Calculated properties

formula & symmetry & system & theory & remark & result \\
\hline
unsupported (101) nanosheet comprising 8 cationic layers of orthorhombic Pca21-ZrO$_{2}$ & - & polar axis: c, adsorbed HF: 1 per face, cell area: 37 Å² & r2SCAN+rVV10 & not checked against measurements; it may have no barrier to the lower form; only metastable & ⟨d(M–OH)⟩ for μ_2-OH on the P− face 2.21 angstrom; mean Bader charge on OH bonded to 2 cations at the negative polar face -0.68 e \\
chlorine-on-oxygen substitutional defect in amorphous indium-gallium-zinc oxide (In:Ga:Zn molar ratio of 1:4:1) & - & charge -1, as a chloride ion, with two electrons trapped near it, with Cl bonded to Ga at 2.25 Å, Zn at 2.55 Å, Ga at 2.58 Å & r2SCAN & a learned potential made the glass; in a larger cell the conduction band may take its electrons & highest harmonic vibrational frequency of the defect atoms (host fixed) 296 cm^-1; q$_{Bader}$ of that Cl -0.63 e \\
intermediate minimum on the potential energy surface for the gas-phase ligand exchange ScBr$_{3}$ + Al(C$_{2}$H$_{5}$)$_{3}$ → Sc(C$_{2}$H$_{5}$)Br$_{2}$ + Al(C$_{2}$H$_{5}$)$_{2}$Br & - & singlet state, after bond formation but before bond cleavage & ωB97X-D3(BJ) & - & r_Sc–Br (bond cleaved in the reaction) 2.54 angstrom; MBO of the Sc–Br bond that breaks in the reaction 0.74; r_Al–C (bond cleaved in the reaction) 2.10 angstrom; MBO of the Al–C bond that breaks in the reaction 0.57; scandium–carbon distance for the bond that the reaction forms 2.28 angstrom; Sc-C Mayer bond order (bond formed by the reaction) 0.56 \\
gas-phase dissociative electron attachment e⁻ + MgCpPh → MgCp⁻ + Ph & - & - & PBE0-D3(BJ)//ωB97X-D3(BJ) & not checked against measurements & 0 K thermochemical limit for the reaction 2.08 eV \\
m-HfO$_{2}$(001) on a-SiO$_{2}$ & - & O vacancy with added N (charge -1; 0.3 Å into the monoclinic HfO2 from the interface; nearest its centre are N at 0.0 Å, Si at 1.7 Å and Hf at 2.1 Å) in a stack & PBEsol on HSE06 geometries & atoms' shifts narrowly missed their lab check; one small model of the interface & defect-induced O 1s core-level binding-energy shift without final-state effects, for an individual atom 3.4 Å from the defect centre -0.32 eV; defect-induced O 1s core-level binding-energy shift without final-state effects, for an individual atom 3.5 Å from the defect centre -0.30 eV; defect-induced O 1s core-level binding-energy shift without final-state effects, for an individual atom 3.6 Å from the defect centre -0.42 eV; defect-induced Hf 4f core-level binding-energy shift without final-state effects, for an individual atom 3.6 Å from the defect centre -0.38 eV \\
Nb$_{3}$Al (triniobium aluminide) & No. 223 & free-standing [110] NW (diameter 0.58 nm), 11 atoms per unit cell, composition Al$_{3}$Nb$_{8}$ & PBEsol on rescaled r2SCAN geometries & partly reconstructed from the ideal cut; functionals differ widely on its moments & max. site magnetic moment 0.07 Bohr magnetons; algebraically smallest magnetic moment on any atom (largest moment defined as positive) 0.00 Bohr magnetons; net magnetic moment per 11-atom cell (sum of atomic moments) 0.16 Bohr magnetons \\
zinc blende gallium phosphide & - & Ru at the Ga position, charge -1, spin 1, about C3v symmetry, nucleus: Ga with 4 P at 2.34 to 2.37 Å, 3.85 Å from the atom with the most spin, mean of 6 alike & HSE06 & the ground state is unsure; the isotropic part lacks core polarization & ⁶⁹Ga principal hyperfine coupling constant (smallest in magnitude) 62.8 MHz; middle principal value of A(⁶⁹Ga) by magnitude 63.7 MHz; largest-magnitude principal value of the ⁶⁹Ga hyperfine tensor 71.1 MHz \\
beta-Si$_{3}$N$_{4}$ (0001) (clean surface) & - & N atom (in C11H22HfN3; bonded to 2 C and Hf, and to Si of the surface; one of 2 alike) of reacted HfCp(NMe2)3 (split into C11H22HfN3 (on N and Si) and H (on N)), surface coverage 0.67 nm⁻² & HSE06 ΔSCF on r2SCAN+rVV10 geometries & not checked against measurements; the surface is metastable, as it has a lower form; other products may be lower & N 1s core-level shift (CLS) vs. N bonded to 2 C and Hf in gas-phase CpHf(NMe2)3, averaged over 3 such atoms 1.82 eV \\
reaction Ni(iPr-amd)* + H* → Ni* + HiPr-amd* on Al-terminated Ni2Al3(10-11) & - & HiPr-amd: N,N'-diisopropylacetamidine, iPr-amd: N,N'-diisopropylacetamidinate & RPBE//rev-vdW-DF2 & this method puts whole depositions too far uphill & reaction energy at infinite separation of the adsorbed species 0.58 eV \\
Ni (nickel) & No. 225 & Br at an interstitial site, FM, alternative low-energy site, Br with 7 Ni neighbors, 1.52 Å from the closest perfect-lattice Ni position & RPBE & - & net Bader charge of bromine -0.35 e; Br Bader volume 14.2 Å^3; Br site moment, m(Br) 0.05 Bohr magnetons; defect-induced change in the total magnetic moment -2.9 Bohr magnetons \\
OH-terminated m-HfO$_{2}$(001) (7.6 bridging OH nm⁻²) & - & surface Hf atom (bonded to 6 O, and to F of the adsorbate; 1.0 Å below the adsorbate-free surface's top heavy atom; Hf-O 2.00 to 2.36 Å, Hf-adsorbate F 1.97 Å) beside reacted NF3 (split into NO (with O from the slab, on O) and 3 × F (on Hf)), surface coverage 0.95 nm⁻² & PBEsol ΔSCF on r2SCAN+rVV10 geometries & its lab check passed, but had no case like this; its calibration, in a metal, may not carry over; other products may be lower; less sure for a transition metal in a compound & Hf 4f7/2 binding energy (referenced to the vacuum level of the adsorbate-free surface, calibrated to one measured line) 20.90 eV \\
H-terminated Si(100)-(2×1) with one H per dimer atom & - & reaction Si-H* + Si(NMe2)4 → Si-Si(NMe2)3* + HNMe2 (ligand exchange on a hydrogen-ended surface), lateral cell size 1.18 nm² & HSE06-D3(BJ)//r2SCAN+rVV10 with a ωB97M-V cluster correction & not checked against measurements; a higher saddle may lie on the way; the saddle covers only part of the step & barrier height ΔE‡ referenced to the adsorbed reactant state 1.94 eV; barrier height measured from the separated reactants 1.27 eV; reverse activation barrier E$_{a}$,r with respect to the adsorbed products 1.60 eV; overall kinetic barrier (largest E$_{later}$ − E$_{earlier}$ over all pairs of states, counting desorption) 1.94 eV \\
the aqueous cleavage of the Si-O bond of Si(OH)3-OSi(CH3)3 (a cluster model of a silylated oxide or low-k film) by F⁻ & - & 3 further explicit waters, etchant at 1 mol/L, associative path & PBE0-D3(BJ)/SMD//B3LYP-D4 & this method missed its lab check; the change with temperature is unreliable & common logarithm of the transition-state theory (TST) rate per bond per second in 1 molar etchant at 80 °C -0.3 \\
Si-N bond breaking by H2O (NH$_{3}$-assisted, aqueous, Si3N4 cluster model Si(NH$_{2}$)(OH)$_{2}$-N(SiH$_{3}$)$_{2}$) & - & explicit solvation by 3 further H2O, 1 mol dm⁻³ etchant, by an associative mechanism & ωB97M-V/C-PCM//B3LYP-D4 & this method missed its lab check & Gibbs free energy change from the separated reactants to the product complex at 25 °C -14.9 kJ/mol \\
alpha-tin monoxide & - & F–H defect pair (F$_{O}$–H$_{i}$), charge +2, C1 symmetry, local vibrational mode: the 3rd highest of 3, a bend or wag of H across its bond to O & PBEsol at r2SCAN's lattice & - & harmonic wavenumber for a supercell of 72 lattice sites with single-k-point sampling 790 cm^-1 \\
a stack of MoS2, MoS2 and WS2 (bottom to top) in AbA BaB AcA stacking & - & sites lettered from the bottom, anions in capitals, strained to a common lattice & rev-vdW-DF2 & not checked against measurements; this method probably binds layers somewhat too strongly & layer-layer binding energy per vdW interface 22.62 meV/Å² \\
the reaction Rh(MeCp)(chd)* + H* → Rh(chd)* + MeCpH* on Rh(100) & - & MeCpH: 1-methylcyclopentadiene, chd: 1,3-cyclohexadiene & harmonic transition-state theory on r2SCAN+rVV10//rev-vdW-DF2 & the same calculation in rev-vdW-DF2 missed its lab check on barriers; an adsorbed state has a lower form, perhaps behind a barrier; the path may rise further; only an estimate, as no saddle converged & log10 of the forward rate coefficient in s⁻¹ per surface site at 200 °C, for unit coverages of the reactants 10.5; log10 of the forward rate coefficient in s⁻¹ per surface site at 300 °C, for unit coverages of the reactants 10.9; log10 of the forward rate coefficient in s⁻¹ per surface site at 400 °C, for unit coverages of the reactants 11.2 \\
α-cristobalite SiO2(101) with 4.9 single silanols per nm² & - & band of the O-C stretch of CH3 bonded to O (the lower in wavenumber of 2 such; one mode per cell) at the reacting site after the step O-Hf(OMe)3* → O-HfH(OMe)2* + H2C=O (earlier: Hf(OMe)4 monomer binds at O-H and loses OMe as MeOH), 1.6 nm² cell & rev-vdW-DF2 & the product may have lower forms & avg. bond length (stretching bonds) 1.437 angstrom \\
bare Mo(110) & - & band of the umbrella of CH3 bonded to C (2 modes per cell) at the reacting site after the step AlMe2(OiPr) → AlMe(OiPr)* + Me*, 1.1 nm² cell & rev-vdW-DF2 & such values missed their lab check in r2SCAN+rVV10; the product may have lower forms & intensity-weighted centroid of the harmonic frequencies 1357 cm^-1 \\
bare bixbyite Y2O3(111) & - & etch step *OH + *OH → *O + H2O(g) (H2O forming from OH and a neighbouring OH; once the site has reacted with 2 HBr), 1.94 nm² cell & rev-vdW-DF2//r2SCAN+rVV10 & not checked against measurements; a better way to the gas may need less; the initial surface may have a lower form; the saddle may be that of another motion & overall barrier height (greatest energy of any state above any preceding one, desorption steps included) 3.28 eV \\
TS2 for Si–N bond cleavage of Si(NH$_{2}$)(OH)$_{2}$–NHSiH$_{3}$ by HF/HCl in water, a cluster model of Si₃N₄ & - & 3 further explicit waters, etchant at 1 mol/L, its parts already together, associative path; at this point: H transfer & B3LYP-D4/C-PCM & - & Si(central)–N(leaving) bond length 1.805 angstrom; modulus of the imaginary frequency ω$_{i}$ 866 cm^-1 \\
pristine Ru(0001) & - & ordered monolayer of the phosphonic acid C18H39O3P (R-PO(OH)2 → RPO3H* + ½ H2, R = octadecyl), areal density 4.54 nm⁻², 2-molecule supercell & BEEF-vdW on rev-vdW-DF2 geometries & not checked against measurements & average reaction energy per adsorbate (uncoated surface and gas as reference, negative = favourable) -2.47 eV; bare-substrate work function 5.23 eV \\
GaN(10-10) passivated with one NH$_{2}$ group per top-layer Ga and one H atom per top-layer N & - & reaction N-GaMe2* + NH3 + NH3 → N-GaMe(NH2)* + CH4 + NH3 (co-reactant's ligand exchange; following N-H* + GaMe3 → N-GaMe2* + CH4; the grafted Ga is bonded to one N and one NH2 of the surface), lateral cell size 0.99 nm² & HSE06-D3(BJ)//r2SCAN+rVV10 & - & energy of the slab's lowest unoccupied state relative to the vacuum level after reaction and removal of any gas-phase product -2.18 eV \\
rock salt magnesium oxide & - & Li–H defect pair (Li$_{Mg}$–H$_{i}$), charge -1, spin 1/2, about C3v symmetry, nucleus: H with 1 Li at 1.69 Å, 3 O at 1.90 Å and 3 Mg at 1.97 Å, part of the defect and with the most spin & HSE06 & this charge is never the stable one & ¹H isotropic hyperfine coupling constant 1198 MHz; ¹H anisotropic hyperfine constant b (A∥ = a + 2b) 6.91 MHz; integrated spin magnetization in the atom's Voronoi volume 0.528 electrons; net s-electron spin within the atom's projector augmented-wave sphere 0.307 electrons; site-projected net spin of p character (PAW sphere) 0.001 electrons \\
a free-standing (101) film of 8 cation layers cut from polar orthorhombic (Pca21) Hf0.5Zr0.5O2 & - & polar axis c, Hf and Zr in alternate planes, with 1 NH3 taken up on each face per 37 Å² cell & r2SCAN+rVV10 & not checked against measurements; it may have no barrier to the lower form; sensitive to the arrangement of H; only metastable; the k-mesh can miss a band edge & ionisation potential at the positive polar surface 4.06 eV; ionization potential (IP) of the negative polar face 5.95 eV; electron affinity of the positive polar surface 1.50 eV; EA (negative polar face) 3.39 eV; theoretical energy band gap (counting any surface states) 2.56 eV \\
amorphous indium gallium zinc oxide with an atomic ratio of In:Ga:Zn = 2:1:1 & - & O atom (of a hydroxyl; neighbours Zn at 2.04 Å (which has 4 O), In at 2.19 Å (5 O), In at 2.48 Å (6 O); H at 0.981 Å; 0.98 Å from the defect) at interstitial H (charge -1; as a hydroxyl; nearest metals Zn at 2.6 Å, In at 2.7 Å, In at 3.0 Å, In at 3.1 Å and In at 3.1 Å) & LAK on r2SCAN geometries & such values missed their lab check; a learned potential made the glass; metals trap two of the electrons, and in HSE06 such forms are almost never as stable as charge +1; includes a lasting rearrangement of the glass & C_Q (e²qQ/h) of ¹⁷O -5.59 MHz; EFG asymmetry parameter η 0.30 \\
gaseous H3PO4 & - & name: phosphoric acid & binary-encounter-Bethe (BEB) theory on G0W0 levels//ωB97X-D3(BJ) & not checked against measurements & 12 eV total electron ionisation (EI) cross-section 0.0318 Å²; 15 eV total electron ionisation (EI) cross-section 0.573 Å²; 20 eV total electron ionisation (EI) cross-section 2.27 Å²; 30 eV total electron ionisation (EI) cross-section 5.30 Å²; 50 eV total electron ionisation (EI) cross-section 8.42 Å²; 70 eV total electron ionisation (EI) cross-section 9.52 Å² \\
thermal ALD of Co on Co(0001) from Co(EtCp)2, then N2O & - & doses: 10 Pa for 2 s then 100 Pa for 10 s, with 5 s purges & a mean-field microkinetic model on r2SCAN+rVV10//rev-vdW-DF2 (worse than guessing on published processes) & this model missed its lab check; the model has no sink for the precursor's carbon, so any that stays limits growth; no sign that the precursor is stable; saturation is unsure, as dense layers rebuild the surface & highest temperature of the ALD window, scanned from 50 to 400 °C 400 °C \\
N_3≡Si• centre close to the SiO$_{2}$/Si$_{3}$N$_{4}$ interface & - & 6.8 Å into the amorphous Si3N4 from interface 1, total charge 0, reaction: Si-H → bare Si + H on a nearby anion & HSE06 + transition-state theory with a kT/h prefactor & one path at one site in one model; not checked against measurements & lg(k$_{f}$/s⁻¹), ZPE-corrected, at 125 °C -19.8; lg(k$_{f}$/s⁻¹), ZPE-corrected, at 400 °C -6.2; log10 of the reverse-reaction rate per second with zero-point vibrational energy correction, 125 °C 5.0; log10 of the reverse-reaction rate per second with zero-point vibrational energy correction, 400 °C 8.5 \\
reaction NiCp2* → Ni(Cp)* + (Cp)* on Ni/Si-terminated NiSi(111) precovered with 2.6 H per nm² & - & lateral cell area: 1.54 nm² & RPBE//rev-vdW-DF2 & DFT didn't follow the whole path; the clean surface's value is doubtful & transition-state destabilization relative to the clean surface, both energies referenced to the gas (positive = less stable) 0.40 eV \\
RuAl(110), terrace coverage 1.0 Cl/nm² & - & etch step *RuCl2 + *Cl → RuCl3(g) (the Ru is an adatom, and takes Cl from the terrace), A = 1.00 nm² per surface cell & transition-state theory on r2SCAN+rVV10 & not checked against measurements; its electronic state is in doubt; r2SCAN+rVV10's magnetism here may be an artefact; the products lie above the transition state & log10 of the rate constant for crossing the barrier (in s⁻¹) at 25 °C -0.3; log10 of the rate constant for crossing the barrier (in s⁻¹) at 250 °C 5.4; log10 of the rate constant for crossing the barrier (in s⁻¹) at 600 °C 8.5 \\
Pt (platinum) & No. 225 & interstitial Pt at the 60° dislocation with Burgers vector b = 1/2⟨110⟩, 1/2⟨110⟩(111) slip system, dislocation line along ⟨110⟩, one defect every 8.3 Å along the dislocation & r2SCAN on PBEsol geometries & this method missed its lab check in other metals; may not be converged with the cell's size & binding energy to the dislocation (positive = attractive) 4.76 eV \\